Q: What does r²SCAN+rVV10 give for an N atom (in C9H17N2Zr; bonded to 2 C and Zr; accepting an H bond from O; one of 2 alike) of the adsorbed product of the step O-H* + ZrCp(NMe2)3 → O-Zr(C5H5)(NMe2)2* + HNMe2 on Ge(100)-(2×1), with one OH and one H on each dimer, and every OH on the same side of the row (coverage 0.78 per nm²) (remark: the product may have lower forms)?
A: The bond length N-C is 1.45 Å, the bond length N-Zr is 2.11 Å, the hydrogen-bond length from H to its acceptor (accepted from O) is 1.81 Å and the height above the adsorbate-free surface's top heavy atom is 1.7 Å.

Task: estimate the r²SCAN+rVV10 result for an N atom (in C6H19N3OTa; bonded to 2 C and Ta; one of 2 alike) of the adsorbed product of the step O-Ta(NMe2)4* + H2O → O-Ta(NMe2)3(OH)* + HNMe2 (earlier: Ta(NMe2)5 binds at O-H and loses NMe2 as HNMe2) on amorphous InGaZnO₄ with 6.9 OH groups/nm² (coverage 0.86 × 10¹⁴ cm⁻²) (remark: one small patch, and a learned potential made the glass; the surface is metastable, as it has a lower form; the product may have lower forms).
Answer: bond length N-C 1.45 Å, bond length N-Ta 2.00 Å and height above the adsorbate-free surface's top heavy atom 1.4 Å

Task: estimate the r²SCAN+rVV10 result for an N atom (bonded to 2 C and Si, and to Hf of the surface) of intact adsorbed SiMe2(NMe2)2 on fluorinated monoclinic HfO₂(001) with 7.6 × 10¹⁴ bridging F atoms/cm² (coverage 0.95 × 10¹⁴ cm⁻²) (remark: one of several forms of this termination; the surface is metastable, as it has a lower form).
Answer: bond length N-C 1.49 Å, bond length N-Si 1.85 Å, bond length N-Hf (to the surface) 2.50 Å and height above the adsorbate-free surface's top heavy atom 1.5 Å

Q: What does r²SCAN+rVV10 give for an N atom (bonded to C and Mo, and to Cu of the surface) of intact adsorbed Mo(NtBu)2(NMe2)2 on bare Cu(111) (coverage 0.67 per nm²)?
A: The bond length N-C is 1.47 Å, the bond length N-Mo is 1.80 Å, the bond length N-Cu (to the surface) is 2.22 Å and the height above the adsorbate-free surface's top heavy atom is 2.6 Å.